Ba2Br2O2Zn (space group C2/m) by MACE-MPA-0 (machine-learned potential) => mean atomic volume 26.1 A^3/atom